formula & symmetry & method & formation energy [eV/atom] \\
\hline
Ca$_2$La$_3$Ge$_5$ & Cmcm & DFT-r2SCAN & -0.85 \\
Ba$_3$Ir$_2$O$_9$ & R-3c & DFT-r2SCAN & -1.91 \\
VCoRuSi & P4/nmm & DFT-r2SCAN & -0.54 \\
Ca$_3$Ru & R-3m & DFT-r2SCAN & 0.06 \\